{"compound": "Rb2NaScBr6", "space_group": "I4/m, no. 87", "method": "hybrid DFT (HSE06)", "computed E_gap [eV]": 4.7}
{"compound": "LaTa2O6", "space_group": "C2/m, no. 12", "method": "DFT (r2SCAN)", "reflectivity for light of wavelength 450 nm [%]": 13, "reflectivity for light of wavelength 550 nm [%]": 13, "reflectivity for light of wavelength 633 nm [%]": 19, "reflectivity for light of wavelength 650 nm [%]": 22}
{"compound": "Zr2CP", "space_group": "P63/mmc, no. 194", "method": "DFT (r2SCAN)", "formation energy from the elements [eV atom⁻¹]": -1.2}
{"compound": "EuCuGa3", "space_group": "I4mm, no. 107", "method": "DFT (r2SCAN)", "unscreened plasma frequency [eV]": 4.47, "√⟨v_F²⟩ [×10⁵ m/s]": 5.40, "resistivity–mean free path product (ρλ) [×10⁻¹⁶ Ω m²]": 14.1, "ωp,min [eV]": 4.45, "highest plasma frequency ωp in any direction [eV]": 4.50, "best-axis ρλ [×10⁻¹⁶ Ω m²]": 13.7}
{"compound": "K4LaPu3O12", "space_group": "I4/mmm", "method": "r²SCAN shifted to the HSE06 gap", "computed energy difference ΔE (absorption onset minus band gap) [eV]": 0.47, "energy at which direct absorption first reaches 10 per micrometre [eV]": 2.70, "α at 589 nm (direct transitions only) [per μm]": 0.00, "ideal solar cell efficiency for a 0.5 μm thick absorber with direct absorption only [%]": 8.6}
{"compound": "Sr2Rh2Sn3", "space_group": "C2/m, no. 12", "method": "DFT (r2SCAN)", "CIE L*": 73, "CIE 1976 a* coordinate": 1, "CIE 1976 b* coordinate": -1, "C*ab": 1}
{"compound": "Mg5MnAu6", "space_group": "Immm", "method": "DFT (r2SCAN)", "mean Mg Bader volume [Å^3]": 5.7, "mean Mn Bader volume [Å^3]": 11.8, "mean Au Bader volume [Å^3]": 28.0}
{"compound": "La3Au3Zn", "space_group": "C2/m, no. 12", "method": "DFT (r2SCAN)", "Zn 3d electron count per atom (filled states)": 9.9, "centroid of the occupied Zn 3d PDOS (EF = 0) [eV]": -7.55}
{"compound": "Fe2VO3(PO4)", "space_group": "Cm, no. 8", "method": "hybrid DFT (HSE06)", "computed E_gap [eV]": 1.7}
{"compound": "EuIrSi3", "space_group": "I4mm", "method": "DFT (r2SCAN)", "Si 3p electron count per atom (filled states)": 2.6, "centroid of the occupied Si 3p PDOS (EF = 0) [eV]": -3.91}
{"compound": "Mg8PdCu2", "space_group": "C2/m, no. 12", "method": "DFT (r2SCAN)", "width of the energy range where the principal components of Re ε differ in sign [eV]": 0.00, "mean imaginary dielectric constant ε₂ due to interband transitions at wavelengths of 800 to 2500 nm": 40}
{"compound": "Y4RhAg", "space_group": "F-43m, no. 216", "method": "DFT (r2SCAN)", "formation energy from the elements [eV atom⁻¹]": -0.5}
{"compound": "Cs2KCr2Cl7", "space_group": "I4/mmm, no. 139", "method": "hybrid DFT (HSE06)", "computed E_gap [eV]": 0.4}
{"compound": "Ag3SbI2F6", "space_group": "C2/m, no. 12", "method": "DFT (r2SCAN)", "convex hull distance ΔE_hull [meV per atom]": 0.0, "atomization energy per atom [eV atom⁻¹]": 3.17, "density ρ [g/cm^3]": 5.35, "formation enthalpy with spin-orbit coupling [eV atom⁻¹]": -1.583}
{"compound": "CaThSi2O7", "space_group": "C2, no. 5", "method": "DFT (r2SCAN)", "energy offset between the first and second valence bands [eV]": 0.04}
{"compound": "Hf5VFe4", "space_group": "P4/mmm", "method": "DFT (r2SCAN)", "magnetization [T]": 0.011, "spin polarization at EF [%]": -15}
{"compound": "CuZnRuO4", "space_group": "Imma, no. 74", "method": "DFT (r2SCAN)", "volume [A^3/atom]": 11}
{"compound": "ScCuAu4Zn2", "space_group": "R-3m, no. 166", "method": "DFT (r2SCAN)", "Zn 3d electron count per atom (filled states)": 10, "centroid of the occupied Zn 3d PDOS (EF = 0) [eV]": -7.78}
{"compound": "C5H5ON3", "space_group": "P-1, no. 2", "method": "r²SCAN+rVV10", "C44 [GPa]": 5.8, "C55 [GPa]": 24.1, "C66 [GPa]": 10.2, "C14 [GPa]": -0.1, "C15 [GPa]": -18.0, "C16 [GPa]": 1.8}
{"compound": "B1 praseodymium arsenide", "method": "r²SCAN+rVV10", "absorption cross section per particle volume (C_abs/V) for a small sphere immersed in water, 400 to 700 nm [μm²/μm³]": 12, "absorption cross section per particle volume (C_abs/V) for a small sphere immersed in water, 700 to 1350 nm [μm²/μm³]": 5.7}
{"compound": "CeMg2Rh3", "space_group": "P-3m1, no. 164", "method": "DFT (r2SCAN)", "ε″ (interband, 0.5 eV)": 43, "ε″ (interband, 0.75 eV)": 53, "ε″ (interband, 1 eV)": 44, "ε″ (interband, 1.25 eV)": 34, "ε″ (interband, 1.5 eV)": 28, "ε″ (interband, 2 eV)": 25}
{"compound": "Mn3Fe", "space_group": "Cmmm, no. 65", "method": "DFT (r2SCAN)", "largest sphere-integrated spin magnetic moment [μB]": 3.50}
{"compound": "KFeIrO6", "space_group": "C2, no. 5", "method": "r²SCAN+U", "O 2p electron count per atom (filled states)": 4.8, "DOS-weighted average of E − E_VBM over occupied O 2p states [eV]": -3.08}
{"compound": "TiMnSi2", "space_group": "Pbam, no. 55", "method": "DFT (r2SCAN)", "C44 [GPa]": 121, "C55 [GPa]": 128, "C66 [GPa]": 113}
{"compound": "AgInTeSe", "space_group": "I212121", "method": "r²SCAN+rVV10", "Pugh's ratio B/G": 3.75, "longitudinal wave speed cL [km s⁻¹]": 3.33, "shear-wave speed cs [km s⁻¹]": 1.48, "vm [km s⁻¹]": 1.67, "θD [K]": 159, "minimal lattice thermal conductivity (k_min) [W/m-K]": 0.36}
{"compound": "Cr3PtP4", "space_group": "Pm", "method": "DFT (r2SCAN)", "Cr 3d contribution to N(EF) in states per eV per Cr atom": 0.67, "Pt 5d contribution to N(EF) in states per eV per Pt atom": 0.32, "P 3p contribution to N(EF) in states per eV per P atom": 0.16}
{"compound": "Cs3WF8", "space_group": "I-42m, no. 121", "method": "r²SCAN+U", "conduction-band density-of-states effective mass [m₀]": 2.0, "effective density of states in the conduction band at 300 K [per cm³]": 7.3e+19, "energy separation to the next conduction band of the same spin [eV]": 0.78, "energy of the opposite-spin conduction band minimum above the CBM [eV]": 0.20, "mh* [m₀]": 32, "hole density-of-states effective mass [m₀]": 16}
{"compound": "Fr2MgH4", "space_group": "I4/mmm", "method": "DFT (r2SCAN)", "computed lowest direct bandgap [eV]": 3.45, "bandgap calculated with spin–orbit coupling (SOC) [eV]": 3.24, "computed minimum direct band gap with spin-orbit coupling [eV]": 3.44}
{"compound": "Mo4Ir5Zn", "space_group": "P4/mmm, no. 123", "method": "DFT (r2SCAN)", "C11 [GPa]": 602, "C12 [GPa]": 104, "C13 [GPa]": 213, "C33 [GPa]": 452, "C44 [GPa]": 194, "C66 [GPa]": 108}
{"compound": "NaPu(PO4)2", "space_group": "C2/m, no. 12", "method": "DFT (r2SCAN)", "magnetization [T]": 0.20}
{"compound": "HfMnAs2", "space_group": "P-3m1, no. 164", "method": "DFT (r2SCAN)", "ε″ (interband, 3 eV)": 13, "ε″ (interband, 5 eV)": 8.8}
{"compound": "C12H21NO", "space_group": "P21, no. 4", "method": "r²SCAN+rVV10", "electric field gradient Vzz at O [×10²¹ V/m²]": 15.7, "O-site field-gradient asymmetry parameter": 0.94, "absolute value of eQV_zz/h at the oxygen nucleus [MHz]": 9.73, "O NQR frequency ν_NQR (highest line) [MHz]": 2.60, "electric field gradient Vzz at N [×10²¹ V/m²]": -10.2, "N-site field-gradient asymmetry parameter": 0.03}